| formula | functional | remark | pressure [GPa] |
|---|---|---|---|
| amorphous C38Si24B20N18 at 3.048 g/cm³ | r2SCAN+rVV10 | a learned potential made the glass | 7.7 |
| a-Si0.455N0.545:H (4.7 at.% H, density 2.8 g/cm³) | r2SCAN+rVV10 | a learned potential made the glass | -5.8 |